Calculated properties

crystal & space group & method & volume-normalised absorption cross-section of a small spherical particle in water over 400–700 nm [μm²/μm³] & volume-normalised absorption cross-section of a small spherical particle in water over 700–1350 nm [μm²/μm³] \\
\hline
Ti$_{4}$CAs$_{2}$P & P$\bar{3}$m1 & DFT (r2SCAN) & 14 & 5.0 \\
Ca$_{4}$PtIn & C2/c & DFT (r2SCAN) & 40 & 6.4 \\
Ti3Si & P63/mmc & DFT (r2SCAN) & 15 & 4.9 \\
Sr$_{2}$MgPt$_{4}$Zn$_{3}$ & P$\bar{4}$m2 & DFT (r2SCAN) & 22 & 4.9 \\
LaSeS & I4/mmm & DFT (r2SCAN) & 27 & 4.2 \\
HfCoIn & Cmcm & DFT (r2SCAN) & 13 & 5.3 \\
Ba$_{2}$Rh$_{5}$Sb$_{4}$ & Fmmm & DFT (r2SCAN) & 20 & 7.4 \\
InGa$_{3}$Al & C2/m & DFT (r2SCAN) & 4.5 & 1.4 \\
La$_{2}$SnBi$_{6}$ & C2/m & r2SCAN+rVV10 & 13 & 3.9 \\
TlRhPaS$_{3}$ & Cmcm & DFT (r2SCAN) & 10 & 4.7 \\
Sr$_{2}$MgPtO$_{6}$ & R$\bar{3}$ & DFT (r2SCAN) & 7.8 & 18 \\
CaGa$_{5}$ & Immm & DFT (r2SCAN) & 8.1 & 2.5 \\
ZrVAl$_{6}$ & P4/mmm & DFT (r2SCAN) & 8.3 & 3.6 \\
La$_{2}$CuN$_{2}$ & I4/mmm & DFT (r2SCAN) & 12 & 19 \\
V$_{6}$IrAl & Amm2 & DFT (r2SCAN) & 9.8 & 2.8 \\
Ba$_{4}$Rh$_{3}$NbO$_{12}$ & R$\bar{3}$m & DFT (r2SCAN) & 1.7 & 5.6 \\
LaYAu4 & C2/m & DFT (r2SCAN) & 20 & 7.3 \\
HfZr2NiAu2Al3 & Amm2 & DFT (r2SCAN) & 14 & 4.8 \\
ErTiGe & P4/nmm & DFT (r2SCAN) & 14 & 5.5 \\
Na4P3 & Cmcm & DFT (r2SCAN) & 5.2 & 11 \\
La$_{2}$Pd$_{2}$Te & P4/mbm & r2SCAN+rVV10 & 16 & 5.5 \\
Mg$_{6}$AuGa$_{2}$ & P$\bar{6}$2m & DFT (r2SCAN) & 9.1 & 2.7 \\
CaRuGa & P4/nmm & DFT (r2SCAN) & 15 & 6.1 \\
Mg$_{2}$Ni$_{3}$Ge & R$\bar{3}$m & DFT (r2SCAN) & 20 & 4.2 \\